DFT results

According to HSE, the vacancy-vacancy pair (v_Si–v_C) in 4H-SiC in P6_3mc (4H polytype, charge +1, spin 3/2, on the hexagonal site of C and the hexagonal site of Si, about C3v symmetry, nucleus: Si with 4 C at 1.88 to 1.89 Å, 3.58 Å from the atom with the most spin, mean of 3 alike) (remark: a state with opposed spins is lower; not HSE06's ground state) has a net unpaired spin inside the atomic Voronoi polyhedron of 0.000 electrons.
At the HSE level, Nb in an interstitial position (Nb_i) in Si (charge 0, spin 1/2, about C3v symmetry, nucleus: Si with 4 Si at 2.35 to 2.36 Å, 6.09 Å from the atom with the most spin, mean of 6 alike) (remark: sensitive to the k-mesh) shows a net unpaired spin inside the atomic Voronoi polyhedron of 0.005 electrons, a PAW-sphere s spin population of the atom of 0.001 electrons and an integrated p spin density inside the atomic PAW sphere of 0.001 electrons.
According to PBEsol on HSE06 geometries, the vacancy-vacancy pair (v_O–v_O) in HfO2 in Pca2_1 (charge +1, spin 1/2, on the O site with 3 Hf at a mean 2.10 Å and the O site with 4 Hf at a mean 2.18 Å, about C1 symmetry, nucleus: Hf with 5 O at 2.03 to 2.22 Å, 3.85 Å from the atom with the most spin) (remark: the electron may be partly the host's own) has a net unpaired spin inside the atomic Voronoi polyhedron of 0.160 electrons.